We ran r2SCAN+rVV10 on the etch step (*Ge)2(*GeH)GeCl + Cl(g) → (*Ge)2GeCl2 + *GeH• (Cl• breaking the Ge-Ge dimer bond) on Ge(100)(2×1)-H, one H atop each dimer atom (1.28 nm² surface cell) and found that its d(Ge–Cl) of the new bond in the product is 2.19 Å.